DFT results

mBEEF run on LuCoC2 (No. 129) (remark: doubtful: it includes the strain energy of another functional's geometry) finished: E_form = -0.3 eV/atom
HSE06+D3(BJ) run on C20H12N4S4 (C2/c) (remark: doubtful: the cell isn't fully relaxed) finished: E_form = 0.0 eV/atom
MACE-MPA-0 (machine-learned potential) run on NaAgGa2S4 (No. 121) finished: E_form = -0.7 eV/atom
rev-vdW-DF2 run on La4O4IBr3 (I4mm) finished: E_form = -3.2 eV/atom
TM run on Ba2OsCoO6 (Fm-3m) (remark: not the ground state) finished: E_form = -1.9 eV/atom
DFT-PBEsol run on Sr2Bi2O2S3 (C2/m) finished: E_form = -1.6 eV/atom
SevenNet-l3i5 (machine-learned potential) run on Ni5PdIn2 (I4/mmm) finished: E_form = -0.1 eV/atom
HSE06+D3(BJ) run on ZrTeSe (No. 164) finished: E_form = -1.3 eV/atom
PET-OMat-S (machine-learned potential) run on ordered SnS0.75Te0.25 (No. 12) finished: E_form = -0.4 eV/atom
AM05 run on Bi3O4Br (No. 123) finished: E_form = -1.2 eV/atom
DFT-r2SCAN run on pyrite-type MgO2 finished: E_form = -1.9 eV/atom; vs measured: formation enthalpy = -148.9 kcal/mol (298 K)
PET-OMat-S (machine-learned potential) run on W2Se (No. 12) finished: E_form = 0.1 eV/atom
DFT-r2SCAN run on Sr2ScNbO6 (No. 127) finished: E_form = -3.4 eV/atom
MACE-MPA-0 (machine-learned potential) run on Sr2IrCd2 (No. 12) finished: E_form = -0.3 eV/atom
r2SCAN+D3(BJ) run on HfVSnS6 (No. 8) (remark: doubtful: it includes the strain energy of another functional's geometry) finished: E_form = -1.1 eV/atom
DFT-HSE06 run on Tl2FeFCl3 (No. 71) (remark: not the ground state) finished: E_form = -1.5 eV/atom
DFT-PBEsol run on RbHgBr3 (No. 221) finished: E_form = -1.1 eV/atom
PET-OMat-S (machine-learned potential) run on HfCo2Ga (No. 221) finished: E_form = -0.4 eV/atom
PET-OMat-S (machine-learned potential) run on Co4NiAl3 (No. 99) finished: E_form = -0.3 eV/atom
DFT-r2SCAN run on In3NiAl3Ge2 (No. 189) finished: E_form = 0.0 eV/atom
MACE-MPA-0 (machine-learned potential) run on HfCr2C2 (No. 166) finished: E_form = -0.3 eV/atom
MACE-MPA-0 (machine-learned potential) run on FeRu3 (No. 25) finished: E_form = 0.1 eV/atom
DFT-PBEsol run on Fe8CoNi (P3m1) finished: E_form = 0.0 eV/atom
DFT-r2SCAN run on SrInAlF6 (No. 149) finished: E_form = -3.5 eV/atom
DFT-PBEsol run on Na2TlFeO4 (P2/m) finished: E_form = -1.2 eV/atom
DFT-r2SCAN run on AuBiOS (Cmme) finished: E_form = -0.7 eV/atom
PET-MAD-S 1.6 (machine-learned potential) run on TaNb2VN4 (No. 25) finished: E_form = -1.3 eV/atom
DFT-PBEsol run on ErPtO2 (No. 166) finished: E_form = -2.0 eV/atom
DFT (LDA) run on NiIr2Cu5 (No. 47) (remark: doubtful: it includes the strain energy of another functional's geometry) finished: E_form = 0.1 eV/atom
DFT-r2SCAN run on CuSn2 (No. 225) finished: E_form = 0.1 eV/atom
DFT-r2SCAN run on BaCoCu2 (No. 166) finished: E_form = 0.1 eV/atom
RPA@r2SCAN run on Ti4AuIn3 (No. 123) finished: E_form = -0.3 eV/atom